Within r²SCAN, KPtTl (P4/nmm) is found to have a magnetic moment of 0.0 μB per atom.